{"compound": "Mo2SnPbO8", "space_group": "P21", "method": "HSE06", "Sn–neighbour distance averaged over the 3 closest atoms [Å]": 2.157, "Pb–neighbour distance averaged over the 3 closest atoms [Å]": 2.336}
{"compound": "SnPbCdO2Cl2", "space_group": "Cm", "method": "r2SCAN+rVV10", "Sn–neighbour distance averaged over the 3 closest atoms [Å]": 2.192, "Pb–neighbour distance averaged over the 3 closest atoms [Å]": 2.342}
{"compound": "Sn3O4", "space_group": "P21/c", "method": "r2SCAN+rVV10", "Sn–neighbour distance averaged over the 3 closest atoms [Å]": 2.084}
{"compound": "monoclinic SnTiO3", "space_group": "P2_1/m, monoclinic", "method": "r2SCAN+rVV10", "Sn–neighbour distance averaged over the 3 closest atoms [Å]": 2.198}
{"compound": "monoclinic Rb4Sn3GeSb2Bi2", "space_group": "Cm, monoclinic", "method": "PBEsol", "Sn–neighbour distance averaged over the 3 closest atoms [Å]": 2.945, "Ge–neighbour distance averaged over the 3 closest atoms [Å]": 2.794}